First-principles data

aqueous conversion of [WO2(O2)(OH)]⁻ (roughly trigonal bipyramidal, singlet, ligand bound by 2 O) to [WO2(O2)(OH)(H2O)]⁻ (octahedral, singlet, ligand bound by 2 O), balanced by liquid water; ligand, in any protonation state: peroxide by LC-ωPBE-D3(BJ)/SMD//B3LYP-D4 with no outer waters (remark: not checked against measurements) -> standard Gibbs energy change at 25 °C 24.1 kJ/mol
Mo (space group Im-3m), Nb on Mo's site by DFT (r2SCAN) (remark: the same calculation in PBEsol missed its lab check) -> defect relaxation volume 2.0 Å3, dE_f/dε for biaxial strain in the (110) plane, tension positive -39 meV/%, formation energy change per unit tensile strain under [100] uniaxial stress -18 meV/%
gas-phase reaction Ti(N(CH3)2)2Cl2 → Ti(CH3NCH2)Cl2 + HN(CH3)2 by optB88-vdW//PBE0-D3(BJ) (remark: not checked against measurements) -> reaction enthalpy at 298 K 226.0 kJ/mol
single Ru adatom on W(110) covered by one pseudomorphic Au layer by r2SCAN+rVV10 (remark: the added element's arrangement is assumed) -> adatom–surface-atom exchange energy -2.635 eV
gaseous Rh(C5Me5), name: (pentamethylcyclopentadienyl)rhodium by ωB97M-V//ωB97X-D3(BJ) -> change in cation energy upon geometry optimization from the neutral structure -0.23 eV, change in anion energy upon geometry optimization from the neutral structure -0.03 eV
NaAlSi (space group P4/nmm), r2SCAN structure by DFT-PBEsol -> resistivity–mean free path product for transport along a, constant-λ approximation 39.2 ×10⁻¹⁶ Ω m², (ρ₀λ)_c, constant mean free path 753 ×10⁻¹⁶ Ω m², resistivity scaling figure of merit ρλ (constant-λ approximation, from orientation-averaged σ) 57.3 ×10⁻¹⁶ Ω m²
dissociation of adsorbed CCHCHC into 2 adsorbed CHC on Ru(10-15) by optB88-vdW//rev-vdW-DF2 (remark: not checked against measurements) -> energy of reaction with all species adsorbed separately -0.54 eV
thermal ALD recipe for IrSi (pulse order: Ir(acetylacetonate)3, Si3H8) on IrSi(011) with Si surface termination (b < a < c cell), doses: 10 Pa for 2 s then 100 Pa for 10 s, with 5 s purges, acac: acetylacetonate by a mean-field microkinetic model on optB88-vdW//rev-vdW-DF2 (worse than guessing on published processes) (remark: this model missed its lab check; growth from the precursor alone may be false; the model has no sink for the precursor's carbon, so any that stays limits growth; no growth of IrSi, with solid SiO2 favoured; that may be false, as this functional puts deposition too far uphill; not yet steady) -> net GPC (Ir, 100 °C) 0.00 atoms/nm², net GPC (Si, 100 °C) 0.00 atoms/nm², net GPC (Ir, 200 °C) 0.00 atoms/nm², net GPC (Si, 200 °C) 0.0051 atoms/nm²
ZrRhSn (space group P-62m), r2SCAN structure by LAK + Boltzmann transport with a constant mean free path (remark: the same calculation in r2SCAN missed its lab check; so anisotropic that a polycrystal's value can lie far from the mean; numerically unsure, as it hardly conducts in one direction) -> ordinary Hall coefficient R0 at 295 K in a weak field parallel to a (negative for electron-like carriers) 17.1 ×10⁻¹⁰ m³/C, low-field ordinary RH (295 K, H ∥ c) 32.5 ×10⁻¹⁰ m³/C, ordinary Hall coefficient R0 in the weak-field limit at 295 K, averaged over directions (negative for electron-like carriers) 22.2 ×10⁻¹⁰ m³/C
freestanding (110) film of cubic-phase CeO2 (fluorite, space group Fm-3m) with a thickness of 5 cation layers, bare by HSE06 on r2SCAN+rVV10 geometries (remark: this method missed its lab check; the k-mesh can miss a band edge) -> ionisation energy from the bulk band edge (mean of both faces) 6.08 eV
amorphous HfO2 with 6.7 OH/nm², reaction EtOH → OEt* + H* (by O-H scission; EtOH = ethanol), 1.19 nm² cell by HSE06-D3(BJ)//r2SCAN+rVV10 (remark: not checked against measurements; one patch of a glass that a learned potential made) -> reaction energy before product desorption, relative to the separated reactants -0.97 eV
RuAl (CsCl structure) Σ3 (111)[1-10] STGB containing S substituted for Ru, 6.49 solute atoms per nm² by DFT (r2SCAN) (remark: the solute changed the boundary's structure) -> minimum S–Ru separation 2.26 Å, minimum S–Al separation 2.42 Å, Q_Bader of solute S -1.22 e, normal expansion relative to the clean grain boundary 0.74 Å
amorphous hydrogenated silicon carbide (a-SiC:H) containing 42 at.% hydrogen (Si40C44H60 model), reaction Si-C + H2 → Si-H + H-C of one molecule with one Si-C bond, at one 1.88 Å bond picked as typical, with the attacked Si bonded to 1 H and 3 C, and the leaving C to 2 H and 2 Si at angles of 108°, 111° and 112° to the bond, in the product by r2SCAN+rVV10 (remark: the glass is a bond-switching model) -> separation between the Si under attack and the departing C 3.48 Å, d(Si–H) between the attacked atom and the attacking atom from the molecule 1.48 Å, distance between the attacking H of the molecule and the transferred H 2.08 Å, C(leaving)–H(transferred) distance 1.09 Å
gas-phase dissociation AsCl2(NEt2)⁺ → AsCl2 + NEt2⁺ (rearranged) by ωB97M-V//ωB97X-D3(BJ) (remark: not checked against measurements; the ion is at best metastable) -> energy of dissociation at 0 K -0.61 eV
t-Hf0.5Zr0.5O2 (space group P42/nmc) co-doped with 6.25% Al and 3.12% Si on cation sites plus 1.56% compensating V_O per O site, stress-free, one quasi-random Zr15Hf14Al2SiO63 cell by DFT-PBEsol (remark: the same calculation in r2SCAN+rVV10 missed its lab check; the tetragonal cell is distorted, and is tetragonal only on average) -> average low-frequency dielectric constant at constant strain 33.0, smallest principal static relative permittivity, strain-clamped 20.4, intermediate principal low-frequency dielectric constant at constant strain, ionic plus electronic 35.9, maximum principal static dielectric constant, strain-clamped 42.7
gaseous Ga(NH3)⁻, triplet, in loosely held pieces, anion of: amminegallium by PBE0-D3(BJ)//ωB97X-D3(BJ) (remark: the singlet is spin-contaminated, so the true gap is probably about twice this) -> electronic energy of the singlet state with respect to the triplet state 0.17 eV